Q: What does PBE give for AlFe$_{3}$Co$_{2}$Ni$_{2}$ (I4mm)?
A: The density of states within about 0.4 eV of the Fermi level is 0.939 states/eV per atom, the spin polarisation near the Fermi level is -60.96 % and the largest spin moment on one atom is 2.773 μB.

Task: estimate the LDA result for 1T-nickel ditelluride.
Answer: density of states within about 0.4 eV of the Fermi level 0.521 states/eV per atom

Q: What does PBE give for the neutral Zr vacancy (site 3 of 3) in Zr$_{10}$Al$_{6}$O (P$\bar{3}$1m) (34 atoms per supercell)?
A: The density of states within about 0.4 eV of the Fermi level is 0.902 states/eV per atom.

Task: estimate the r²SCAN result for the neutral Si vacancy (site 2 of 3) in ordered Si$_{0.5}$Ge$_{0.125}$Sn$_{0.375}$ (Cm) (32 atoms per supercell).
Answer: density of states within about 0.4 eV of the Fermi level 0.176 states/eV per atom

Task: estimate the LDA result for Nb2CN (P-3m1) (under +2% of biaxial strain in the (0001) plane).
Answer: density of states within about 0.4 eV of the Fermi level 0.427 states/eV per atom

Q: What does PBEsol give for neutral C in an interstitial position in copper (27 atoms per supercell)?
A: The density of states within about 0.4 eV of the Fermi level is 0.319 states/eV per atom.

Task: estimate the r²SCAN result for Pt$_{3}$NiGe$_{2}$Si$_{2}$ (Pm).
Answer: density of states within about 0.4 eV of the Fermi level 0.271 states/eV per atom

Task: estimate the r²SCAN result for Al substituting for Pb in Ag5Pb2O6 (P-31m) (16.7% Al).
Answer: density of states within about 0.4 eV of the Fermi level 0.082 states/eV per atom

Task: estimate the LDA result for Cl substituting for Se (next to 3 Sn) in SnPtSe$_{4}$ (P$\bar{3}$m1) (site fraction 1/16).
Answer: density of states within about 0.4 eV of the Fermi level 0.276 states/eV per atom

Q: What does PBEsol give for Cu substituting for Ag in AgAl (R$\bar{3}$m) (site fraction 1/16)?
A: The density of states within about 0.4 eV of the Fermi level is 0.334 states/eV per atom.

Task: estimate the PBE result for a neutral O interstitial in SrPt2 (Fd-3m) (24-atom cell).
Answer: density of states within about 0.4 eV of the Fermi level 0.545 states/eV per atom

Task: estimate the r²SCAN result for niobium disilicide (P3$_{1}$12).
Answer: density of states within about 0.4 eV of the Fermi level 0.308 states/eV per atom